DFT results

1. NbNiB$_{2}$ (#62): PBEsol mean linear thermal expansion at 300 K in the full quasi-harmonic approximation by PBEsol 6.4 10⁻⁶/K, share of the other modes' expansion at 300 K that stiffening modes cancel, by PBEsol 0.0 %
2. TiUB₄ (P6/mmm): r²SCAN (remark: the magnetic order is undecided) largest atomic moment 0.94 μB, magnetisation 0.22 T, size of the spin polarisation at Fermi level 27 %, lead of parallel spins over the best other order 3 meV per magnetic atom